ThCu2Si2 (I4/mmm) by r²SCAN → a-axis resistivity at 300 K 22 μΩ·cm, ρ (I ∥ c) at 300 K 33 μΩ·cm
beta-TaON (P21/c) by r²SCAN → ε(0) 25.2
monoclinic strontium phosphide SrP$_{3}$ (C2/m) by r²SCAN → position of the strongest infrared absorption band 431 cm^-1, intensity of the strongest IR band 167 km/mol, IR intensity summed over all modes 698 km/mol, highest longitudinal-optic (LO) polar mode frequency 442 cm^-1
rhombohedral AgZr$_{2}$P$_{3}$O$_{12}$ (R$\bar{3}$c), conduction electrons by r2SCAN + SOC (remark: The electrons are so heavy that they may hop rather than move in bands, which the calculation assumes) → maximum PF/τ at 300 K 5.8 ×10¹⁰ W/(m K² s), maximum PF/τ at 600 K 6.9 ×10¹⁰ W/(m K² s), maximum PF/τ at 900 K 8.6 ×10¹⁰ W/(m K² s)